| Crystal | Space group | Case | Theory | Remark | Result |
|---|---|---|---|---|---|
| Ca4ZrTi3Ge4O20 | P-1 | As on Ti's site | the study of a defect in HSE06 (with r2SCAN's lattice and size correction) | - | defect's donor level by HSE06, below the conduction-band bottom 0.96 eV; defect's acceptor level by HSE06, above the valence-band top 3.71 eV; defect's deepest level by HSE06, from the nearer band edge 0.96 eV |
| rocksalt SrO | - | Ti dopant on a Sr site | the study of a defect in HSE06 (with r2SCAN's lattice and size correction) | - | defect's donor level by HSE06, below the conduction-band bottom 0.60 eV; defect's deepest level by HSE06, from the nearer band edge 1.44 eV |
| Sm₃NS₃ | Pnma | Zn in an interstitial position | the study of a defect in HSE06 (with r2SCAN's lattice and size correction) | 4f levels left out | defect's donor level by HSE06, below the conduction-band bottom 0.18 eV; defect's deepest level by HSE06, from the nearer band edge 0.18 eV |
| Mg2C3 | Pnnm | interstitial P | the study of a defect in HSE06 (with r2SCAN's lattice and size correction) | - | defect's donor level by HSE06, below the conduction-band bottom 1.35 eV; defect's acceptor level by HSE06, above the valence-band top 1.13 eV; defect's deepest level by HSE06, from the nearer band edge 1.13 eV |
| Ag2ZnSnTe3S | Cm | interstitial Mg | the study of a defect in HSE06 (with r2SCAN+rVV10's lattice and size correction) | - | defect's donor level by HSE06, below the conduction-band bottom 0.33 eV; defect's deepest level by HSE06, from the nearer band edge 0.23 eV |
| HgCd₂S₃ | Cc | Tl dopant on a Cd site | a hydrogen-like model (on r2SCAN+rVV10's band mass) | a hydrogen-like estimate | defect's donor level by HSE06, below the conduction-band bottom 0.01 eV; defect's deepest level by HSE06, from the nearer band edge 0.01 eV |
| Zr5Ti7O24 | Pc | Ta on Ti's site | the study of a defect in HSE06 (with r2SCAN's lattice and size correction) | - | defect's donor level by HSE06, below the conduction-band bottom 0.83 eV; defect's deepest level by HSE06, from the nearer band edge 0.83 eV |
| Ca₂Ge₇O₁₆ | P-4b2 | Te dopant on a Ge site | the study of a defect in HSE06 (with r2SCAN's lattice and size correction) | - | defect's donor level by HSE06, below the conduction-band bottom 2.71 eV; defect's deepest level by HSE06, from the nearer band edge 2.39 eV |
| BiSbTe₃ | P2/m | W dopant on a Bi site | the study of a defect in HSE06 (with r2SCAN+rVV10's lattice and size correction) | - | defect's donor level by HSE06, below the conduction-band bottom 0.59 eV; defect's deepest level by HSE06, from the nearer band edge 0.06 eV |
| LaScSe₃ | Pnma | Hf dopant on a La site | a hydrogen-like model (on r2SCAN's band mass) | a hydrogen-like estimate | defect's donor level by HSE06, below the conduction-band bottom 0.01 eV; defect's deepest level by HSE06, from the nearer band edge 0.01 eV |
| InP | - | Se dopant on a P site | a hydrogen-like model (on r2SCAN+rVV10's band mass) | a hydrogen-like estimate | defect's donor level by HSE06, below the conduction-band bottom 0.01 eV; defect's deepest level by HSE06, from the nearer band edge 0.01 eV |
| zinc-blende GaAs | F-43m | I on As's site | a hydrogen-like model (on r2SCAN's band mass) | a hydrogen-like estimate | defect's donor level by HSE06, below the conduction-band bottom 0.01 eV; defect's deepest level by HSE06, from the nearer band edge 0.02 eV |
| BiSc₃S₆ | P2₁/m | Cl dopant on a S site | the study of a defect in HSE06 (with r2SCAN's lattice and size correction) | - | defect's donor level by HSE06, below the conduction-band bottom 0.62 eV; defect's acceptor level by HSE06, above the valence-band top 1.78 eV; defect's deepest level by HSE06, from the nearer band edge 0.62 eV |
| ordered Hf₀.₂₅Zr₀.₇₅O₂ | P1 | Mo dopant on a Hf site | the study of a defect in HSE06 (on r2SCAN's structures) | - | defect's donor level by HSE06, below the conduction-band bottom 3.01 eV; defect's acceptor level by HSE06, above the valence-band top 3.83 eV; defect's deepest level by HSE06, from the nearer band edge 2.53 eV |
| CdC₂O₂N₂H₆I₂ | P-1 | Al dopant on a C site | the study of a defect in HSE06 (with r2SCAN+rVV10's lattice and size correction) | - | defect's donor level by HSE06, below the conduction-band bottom 1.65 eV; defect's acceptor level by HSE06, above the valence-band top 3.02 eV; defect's deepest level by HSE06, from the nearer band edge 1.65 eV |
| Mg2CdZnSe4 | I-42m | Rh on Cd's site | the study of a defect in HSE06 (with r2SCAN+rVV10's lattice and size correction) | - | defect's donor level by HSE06, below the conduction-band bottom 2.21 eV; defect's acceptor level by HSE06, above the valence-band top 2.22 eV; defect's deepest level by HSE06, from the nearer band edge 0.52 eV |
| WSe2 | P63/mmc | Os on W's site | the study of a defect in HSE06 (with r2SCAN+rVV10's lattice and size correction) | - | defect's donor level by HSE06, below the conduction-band bottom 0.97 eV; defect's deepest level by HSE06, from the nearer band edge 0.55 eV |
| Bi₂(SeO₃)₂(SeO₄) | C2/c | Nb dopant on a Bi site | the study of a defect in HSE06 (with r2SCAN's lattice and size correction) | - | defect's donor level by HSE06, below the conduction-band bottom 3.62 eV; defect's acceptor level by HSE06, above the valence-band top 2.62 eV; defect's deepest level by HSE06, from the nearer band edge 2.51 eV |
| R-Nb2O5 | C2/m | interstitial S | the study of a defect in HSE06 (with r2SCAN's lattice and size correction) | - | defect's donor level by HSE06, below the conduction-band bottom 0.96 eV; defect's acceptor level by HSE06, above the valence-band top 2.85 eV; defect's deepest level by HSE06, from the nearer band edge 1.39 eV |
| CdAlSbSe | R3m | Ru dopant on an Al site | the study of a defect in HSE06 (with r2SCAN's lattice and size correction) | - | defect's donor level by HSE06, below the conduction-band bottom 0.49 eV; defect's acceptor level by HSE06, above the valence-band top 1.13 eV; defect's deepest level by HSE06, from the nearer band edge 0.49 eV |
| ordered Sc₀.₁₂₅Ga₀.₈₇₅N | Cm | Mn dopant on a Sc site | the study of a defect in HSE06 (with r2SCAN's lattice and size correction) | - | defect's donor level by HSE06, below the conduction-band bottom 2.13 eV; defect's acceptor level by HSE06, above the valence-band top 1.94 eV; defect's deepest level by HSE06, from the nearer band edge 1.44 eV |
| MgHg₂Te₃ | Cc | F in an interstitial position | the study of a defect in HSE06 (with r2SCAN+rVV10's lattice and size correction) | - | defect's donor level by HSE06, below the conduction-band bottom 0.95 eV; defect's acceptor level by HSE06, above the valence-band top 0.11 eV; defect's deepest level by HSE06, from the nearer band edge 0.11 eV |
| ordered Ga₀.₈₇₅Al₀.₁₂₅Sb | F-43m | S dopant on a Sb site | a hydrogen-like model (on r2SCAN+rVV10's band mass) | a hydrogen-like estimate | defect's donor level by HSE06, below the conduction-band bottom 0.01 eV; defect's deepest level by HSE06, from the nearer band edge 0.01 eV |
| Rb₆CdO₄ | P6₃mc | N dopant on an O site | the study of a defect in HSE06 (on r2SCAN+rVV10's structures) | - | defect's donor level by HSE06, below the conduction-band bottom 1.93 eV; defect's acceptor level by HSE06, above the valence-band top 2.54 eV; defect's deepest level by HSE06, from the nearer band edge 0.86 eV |
| GaN | - | Ru dopant on a Ga site | the study of a defect in HSE06 (with r2SCAN's lattice and size correction) | - | defect's donor level by HSE06, below the conduction-band bottom 0.72 eV; defect's deepest level by HSE06, from the nearer band edge 0.72 eV |
| B3 MgSe | - | Mn dopant on a Mg site | the study of a defect in HSE06 (with r2SCAN+rVV10's lattice and size correction) | - | defect's donor level by HSE06, below the conduction-band bottom 3.57 eV; defect's deepest level by HSE06, from the nearer band edge 0.09 eV |
| MgZn2Se3 | Cc | Si on Mg's site | the study of a defect in HSE06 (with r2SCAN's lattice and size correction) | - | defect's donor level by HSE06, below the conduction-band bottom 0.87 eV; defect's deepest level by HSE06, from the nearer band edge 0.87 eV |
| Al₂BiAs | I-42d | Cr dopant on an Al site | the study of a defect in HSE06 (with r2SCAN's lattice and size correction) | - | defect's donor level by HSE06, below the conduction-band bottom 1.33 eV; defect's acceptor level by HSE06, above the valence-band top 0.58 eV; defect's deepest level by HSE06, from the nearer band edge 0.58 eV |
| ordered BeGeAs₁.₅P₀.₅ | C2 | Ga dopant on a Be site | a hydrogen-like model (on r2SCAN's band mass) | a hydrogen-like estimate | defect's donor level by HSE06, below the conduction-band bottom 0.04 eV; defect's deepest level by HSE06, from the nearer band edge 0.04 eV |
| ScSb3Te6 | R-3m | Si on Sb's site | the study of a defect in HSE06 (with r2SCAN+rVV10's lattice and size correction) | - | defect's donor level by HSE06, below the conduction-band bottom 0.80 eV; defect's acceptor level by HSE06, above the valence-band top 0.29 eV; defect's deepest level by HSE06, from the nearer band edge 0.29 eV |
| CaFe2O4-type SrIn₂O₄ | - | vanadium dopant on a Sr site | the study of a defect in HSE06 (with r2SCAN's lattice and size correction) | - | defect's donor level by HSE06, below the conduction-band bottom 0.57 eV; defect's deepest level by HSE06, from the nearer band edge 1.60 eV |
| α-MoO₃ | - | F in an interstitial position | the study of a defect in HSE06 (with r2SCAN+rVV10's lattice and size correction) | - | defect's donor level by HSE06, below the conduction-band bottom 2.22 eV; defect's acceptor level by HSE06, above the valence-band top 1.33 eV; defect's deepest level by HSE06, from the nearer band edge 1.33 eV |